Computed values

According to PET-OMat-S (machine-learned potential), NbSiCSn (space group Pmm2) has a formation energy from the elements of 0.47 eV atom⁻¹.